First-principles data

Nb6WRh in I4/mmm, (100) facet, 9.1 Å film
functional: HSE12
remark: doubtful: it includes the strain energy of another functional's geometry
γ_surf: 2.69 J/m²

orthorhombic PtSi, palladium replacing platinum, 12.5% Pd
functional: PBEsol
lattice parameter a: 5.571 Å
length of lattice vector b: 3.597 Å
unit-cell edge length c: 5.926 Å
average of the 10 shortest interatomic distances from the doping site: 2.654 Å
ΔV/V (per-atom volumes): -0.323 %

HgTe in F-43m, Ge substituting for Te, 1 in 27
functional: LDA
remark: doubtful: it includes the strain energy of another functional's geometry
ΔE_sub: 1.36 eV

MgCuSTe in Cc
functional: PBEsol
D(E) averaged from about 0.4 eV below to about 0.4 eV above EF: 0.293 states/eV per atom

β-CaB2H8 in P4_2/m, germanium replacing boron, 1 in 8
functional: r2SCAN
total spin magnetic moment of the cell: 1 μ_B
maximum local spin moment: 0.117 μ_B

Cs2KNiF6 in Fm-3m
functional: LDA+U
D(E) averaged from about 0.4 eV below to about 0.4 eV above EF: 0.276 states/eV per atom
DOS spin polarization near EF: 99.97 %
maximum local spin moment: 1.142 μ_B

Sb2SSeTe in Cm, 2D form, 1 layer
functional: rVV10
calculated E_gap: 0.56 eV

Ge6SnSe8 in R-3, 2D form, 1 layer
functional: rVV10
hole conductivity effective mass (directional harmonic mean): 0.857 m_0